Calculated properties

| formula | symmetry | system | method | result |
|---|---|---|---|---|
| ordered WS₁.₇₅Se₀.₂₅ | Pm, #6 | +1% uniaxial strain along [010] | PBE+D3(BJ) | d_max from Se to its first coordination shell 2.531 angstrom; ⟨ε⊥⟩ -0.172 % |
| ordered AlSe₀.₅S₀.₅ | Pmn2₁, #31 | +0.5% uniaxial strain along [001] | PBE | d_max from Se to its first coordination shell 2.480 angstrom; ⟨ε⊥⟩ -0.228 % |
| BiTl₂SbSe₄ | C2/m, #12 | -2% biaxial strain in the (010) plane | PBEsol | d_max from Se to its first coordination shell 3.168 angstrom; relative change in the (010) interplanar spacing 1.451 % |
| ordered WS₀.₇₅Se₁.₂₅ | Cm, #8 | +3% uniaxial strain along [010] | PBE+D3(BJ) | d_max from Se to its first coordination shell 2.548 angstrom; ⟨ε⊥⟩ -0.530 % |
| SnGe5Se6 | Pm | +1% biaxial strain in the (001) plane | PBEsol | d_max from Se to its first coordination shell 3.113 angstrom; relative change in the (001) interplanar spacing -0.098 % |
| Ge₄S₂SeTe | Pm, #6 | +1% uniaxial strain along [100] | rev-vdW-DF2 | d_max from Se to its first coordination shell 2.616 angstrom; ⟨ε⊥⟩ -0.295 % |
| TaW2MoSe8 | Pmm2 | -1% biaxial strain in the (010) plane | PBE+D3(BJ) | d_max from Se to its first coordination shell 2.572 angstrom; relative change in the (010) interplanar spacing 0.364 % |
| ordered Hg₀.₃₇₅Zn₀.₆₂₅Se | Pm, #6 | +1% biaxial strain in the (001) plane | PBE | d_max from Se to its first coordination shell 2.698 angstrom; relative change in the (001) interplanar spacing -0.694 % |